| formula | symmetry | functional | remark | energy of mixing from Ba3SnTe4 and Sr3SnTe4 in the Pmm2 structure [meV/atom] |
|---|---|---|---|---|
| ordered Ba1.5Sr1.5SnTe4 | Pm | DFT-LDA | doubtful: it includes the strain energy of another functional's geometry | 16.71 |